First-principles data

r2SCAN+rVV10 gives indium antimonide (110) [F4̄3m] covered by Hf₃Ge₂(111) [P4/mbm] a shortest interatomic distance across the interface of 2.85 Å and an interface dipole (ID) of -0.520 eV.
r2SCAN+rVV10 gives cadmium germanium arsenide (100) [I4̄2d] covered by niobium nitride (101̄0) [P6̄m2] a shortest interatomic distance across the interface of 1.91 Å and an interface dipole (ID) of 0.930 eV.
r2SCAN+rVV10 gives molybdenum disulfide (0001) [P6₃/mmc] covered by trivanadium silicide (111) [Pm3̄n] a shortest interatomic distance across the interface of 2.26 Å and an interface dipole (ID) of -1.23 eV.
r2SCAN+rVV10 gives thallium bromide (110) [Pm3̄m] covered by gold(110) [Fm3̄m] a shortest interatomic distance across the interface of 2.69 Å and an interface dipole (ID) of 0.365 eV.